Formula; System; Theory; Remark; Calculated energy gap (counting any defect levels) [eV]
h-BN-like Al0.75Sc0.25N with 18.8% Si and 6.25% compensating vacancies on the cation sublattice, constrained to be planar; no applied stress, one SQS realization with cell contents Al24Sc12Si9N48; HSE06 on r²SCAN+rVV10 geometries; this method missed its lab check; 3.15